Computed values

Formula	System	Method	Remark	Result
Q³ α-cristobalite SiO2(101) surface (4.9 SiOH nm⁻²)	band of the Si-O stretch of OH bonded to La and Si (2 modes per cell) at the reacting site before the step La-O-H* + Hf(NMe2)4 → La-O-Hf(NMe2)3* + HNMe2 (earlier: LaCp3 binds at O-H and loses Cp as CpH, then H2O replaces the grafted group's Cp with OH, releasing CpH (twice)), lateral cell size 1.6 nm²	r²SCAN+rVV10	such values missed their lab check in r2SCAN+rVV10; other bonds also changed, which the equation doesn't show	min. harmonic freq. in the band 931 1/cm; ω_harm (highest mode of the band) 947 1/cm
β-Si3N4(0001) with surface densities of 6.0 nm⁻² for NH2 and 6.0 nm⁻² for NH	band of the torsion of NH2 bonded to Hf (2 modes per cell) at the reacting site after the step N-H* + N-Hf(NH2)3* → (N)2Hf(NH2)2* + NH3 (earlier: HfCl4 binds at N-H and loses Cl as HCl, then NH3 replaces the grafted group's Cl with NH2, releasing HCl (three times)), lateral cell size 1.5 nm²	r²SCAN+rVV10	such values missed their lab check in r2SCAN+rVV10; the product may have lower forms; less sure, as it couples to atoms that were held	min. harmonic freq. in the band 390 1/cm; ω_harm (highest mode of the band) 422 1/cm
adsorbate-free (-111) face of monoclinic-phase HfO2	band of the umbrella of CH3 bonded to Si (3 modes per cell) at the reacting site after the step SiMe3Cl → SiMe3* + Cl*, lateral cell size 1.3 nm²	r²SCAN+rVV10	such values missed their lab check in r2SCAN+rVV10; the product may have lower forms	min. harmonic freq. in the band 1256 1/cm; ω_harm (highest mode of the band) 1272 1/cm; harmonic wavenumber ν̃ probed by a surface-normal electric field 1268 1/cm; harmonic frequency ω as probed by a surface-parallel IR field 1261 1/cm